First-principles data

Bi3SbS4Br4 [P1], ε_biax = +2.4% in the (100) plane / LDA / E(ε) − E(0): 5.322 meV/atom / average of the two in-plane principal stresses (tension taken as positive): 1.304 GPa
BaPtCd3 [I4mm] / r2SCAN (remark: without LO-TO splitting) / top zone-centre optical mode: 140 cm-1
Bi2O2Se (bismuth oxyselenide) [I4/mmm], at 5 gigapascals / PBE0 / calculated E_g^dir: 2.959 eV
Cr7Ir [I4/mmm] / WC (remark: doubtful: the run may have ended in a false, metastable or unconverged electronic or spin state) / net magnetic moment μ: 0.00 Bohr magnetons per atom
ordered PtSe1.2Te0.8 [P3m1], at 0.5 gigapascals / r²SCAN+D3(BJ) / min. optical phonon freq. at Γ (imag. as negative): 23.08 cm-1
LuCuO2 [P63/mmc] / PBEsol / C13: 103.1 GPa / C33: 320.2 GPa / C44: 14.45 GPa / Poisson's ratio from the Hill-averaged bulk and shear moduli: 0.372
Ca2LaAgF8 [I4/mmm] / r2SCAN (remark: without LO-TO splitting) / top zone-centre optical mode: 421 cm-1
ordered CSi0.5Ge1.5 [Cm] / HSE06 / near-Fermi-level density of states (DOS, window half-width ≈ 0.2 eV): 0.122 states/eV per atom
InGaAlBSb4 [P222] / LDA (remark: doubtful: it includes the strain energy of another functional's geometry) / mixing enthalpy with respect to P-42m Ga2AlBSb4 and P-42m In2AlBSb4: 7.525 meV/atom
Zr3WIn2C2 [P3m1] / PBEsol / room-temperature resistivity: 32.5 μΩ-cm
MgCd3Ge2O8 [R-3m] / PET-OMat-S+D3(BJ) (machine-learned potential) / C44: 55.45 GPa / Poisson's ratio from the Hill-averaged bulk and shear moduli: 0.329 / isotropic aggregate V_P: 5.984 km s⁻¹ / polycrystalline transverse sound velocity: 3.020 km s⁻¹ / Debye temperature Θ_D from the average sound velocity: 437.9 K
Sr3TiAl2O9 [P-3m1] / r2SCAN / min. optical phonon freq. at Γ (imag. as negative): 132.1 cm-1
AlGaSe5 [I-4] / PBEsol / C33: 95.44 GPa / C44: 19.84 GPa / Poisson's ratio from the Hill-averaged bulk and shear moduli: 0.152 / isotropic aggregate V_P: 3.435 km s⁻¹ / polycrystalline transverse sound velocity: 2.201 km s⁻¹ / Debye temperature Θ_D from the average sound velocity: 250.4 K
GaAl6N4As3 [R3m] / SCAN+rVV10 / near-Fermi-level density of states (DOS, window half-width ≈ 0.4 eV): 0.109 states/eV per atom
CaAl2TiO6 [R-3] / r2SCAN / calculated energy band gap: 3.76 eV
ordered Sr1.75Ca0.25As [R3m] / HSE06 / formation energy from the elements: -0.98 eV per atom
MgCd2Se3 [Cc] / PBEsol (remark: doubtful) / total (electronic + ionic) dielectric constant: 9.5
WRu2Zn [Fm-3m] / r2SCAN / near-Fermi-level density of states (DOS, window half-width ≈ 0.2 eV): 0.119 states/eV per atom
RbKPdC2 [P3m1] / HSE06 / calculated E_g^dir: 2.397 eV
chalcopyrite copper gallium selenide, at 4 gigapascals / PBEsol / calculated energy band gap: 0.34 eV; vs experiment: CuGaSe2 (I-42d) at ambient pressure: band gap = 1.68 eV (bulk)
Y3Pt2Zn [P4/mmm] / PBEsol+SOC / near-Fermi-level density of states (DOS, window half-width ≈ 0.2 eV): 0.580 states/eV per atom
La2Ag2SbP [P-6m2] / HSE06 (remark: doubtful: it includes the strain energy of another functional's geometry) / formation energy from the elements: -0.85 eV per atom
Ta2NbPd [P4/mmm] / HSE06 (remark: without LO-TO splitting) / top zone-centre optical mode: 228 cm-1
Bi3AsSe6 [R3m], ε_biax = -1% in the (0001) plane / rVV10 / min. optical phonon freq. at Γ (imag. as negative): 12.40 cm-1